Simulation summary

formula & symmetry & system & method & computed electronic band gap [eV] \\
\hline
tetragonal C$_4$H$_8$I$_4$Sn & P$\bar{4}$2$_1$c, No. 114 & at 6 gigapascals & DD-RSH-CAM & 4.82 \\
orthorhombic In$_2$GeS & Fdd2, No. 43 & - & SG4 & 0.00 \\
trigonal Ag$_2$PtF$_6$ & P$\bar{3}$m1, No. 164 & - & rev-vdW-DF2 & 1.80 \\
rhombohedral MgSnC$_2$N$_4$ & R$\bar{3}$m, No. 166 & - & DD-r2SCANH & 3.15 \\
monoclinic Ca$_2$LaInCu$_2$Se$_6$ & Pm, No. 6 & - & HSE06 hybrid DFT & 1.16 \\
monoclinic C$_{26}$H$_8$F$_4$N$_4$S$_2$ & P2$_1$/c, No. 14 & - & sX-LDA & 0.47 \\
orthorhombic TiIrSi & Pnma, No. 62 & uniaxial strain ε = -0.5% along [001] & PBEsol+DMFT & 0.00 \\
tetragonal Sr$_2$TiNbO$_6$ & I4/m, No. 87 & - & r2SCAN+rVV10 & 0.00 \\
cubic V$_2$WFe & Fm$\bar{3}$m, No. 225 & - & DFT (PBEsol) & 0.00 \\
monoclinic Fe$_7$Ni$_3$ & C2/m, No. 12 & uniaxial strain ε = +2% along [001] & HSE06 hybrid DFT & 0.00 \\
CoPdAu2In & P3m1 & +2% uniaxial strain along [0001], other dimensions held & HSE06 hybrid DFT & 0.00 \\
tetragonal BeAu$_2$F$_4$ & I$\bar{4}$2m, No. 121 & - & DFT (PBEsol) & 0.00 \\
monoclinic Nb$_2$TaSiGe$_5$ & C2, No. 5 & biaxially strained by +2.4% in the (001) plane & HSE06 hybrid DFT & 0.00 \\
C5H5F3Zr & P21/m & at 1.5 GPa & M06-2X & 8.13 \\
tetragonal TaTi$_2$Mo$_3$ & I4/mmm, No. 139 & - & HSE06 hybrid DFT & 0.00 \\
tetragonal V$_2$AuAl & I4/mmm, No. 139 & - & GW (G0W0@PBEsol) & 0.00 \\
trigonal PbMnMgF$_6$ & P312, No. 149 & - & HSE06 hybrid DFT & 4.81 \\
La8Pt2Se2TeS3 & C2/m & -2.25% biaxial strain in the (100) plane, other dimensions held & HSE06 hybrid DFT & 0.00 \\
tetragonal LaSr$_3$Pd & I4mm, No. 107 & - & HSE06 hybrid DFT & 0.00 \\
tetragonal Sn$_4$SSe$_2$Te & I$\bar{4}$m2, No. 119 & keeping the Pb$_4$SSe$_2$Te lattice & r2SCAN meta-GGA & 0.00 \\
monoclinic MgCd$_3$Se$_4$ & P2$_1$/m, No. 11 & keeping the MgCd$_3$S$_4$ lattice & HSEsol & 0.58 \\
orthorhombic LaFeSe$_3$ & Pnma, No. 62 & antiferromagnetic order between adjacent (110) planes & HSE06 hybrid DFT & 0.97 \\
CuGaF4 & P-43m & at 4 GPa & rSCAN & 0.00 \\
tetragonal HfNiGeSi & P4/nmm, No. 129 & - & OFR2 & 0.00 \\